Simulation summary

When benzaldehyde adsorbed on amorphous SiO2 surface with an OH density of 4.1 nm⁻² (1.45 nm² cell) is calculated with optB88-vdW//r2SCAN+rVV10 (remark: not checked against measurements; one patch of a glass that a learned potential made; the slab has a lower form), the molecular adsorption energy (negative if bound) is -1.52 eV.
When HfCl4 adsorbed on a full inhibitor layer of iodoethane (bound by EtI → C2H4* + I* + ½ H2; 2.7 per nm²) on clean W(110) surface (1.48 nm² cell) is calculated with rev-vdW-DF2//r2SCAN+rVV10 (remark: not checked against measurements), the molecular adsorption energy (negative if bound) is -0.46 eV.